Simulation summary

formula	space group	case	theory	result
Sc10FeRu	P-1, no. 2	-	LDA	calculated band gap 0.00 eV
Ti2GaC	R-3m, no. 166	neutral C self-interstitial (C_{i}), supercell size: 64 atoms	r²SCAN	largest shift of a host atom 0.184 Å